DFT results

According to r2SCAN ΔSCF on r2SCAN+rVV10 geometries, an N atom (in C9H17N2Zr; bonded to 2 C and Zr; accepting an H bond from O; one of 2 alike) of the adsorbed product of the step O-H* + ZrCp(NMe2)3 → O-Zr(C5H5)(NMe2)2* + HNMe2 on SiO<sub>2</sub>(101) (α-cristobalite, single SiOH: 4.9 nm⁻²) (θ = 0.61 nm⁻²) (remark: its lab check passed, but had no case like this; the product may have lower forms) has a N 1s BE (vs. E<sub>vac</sub> of the adsorbate-free surface, one-point calibration to experiment) of 403.48 eV.